## TaWSiGe3 (C2)
DFT (r2SCAN) results
density of states within about 0.2 eV of the Fermi level: 0.394 states/eV per atom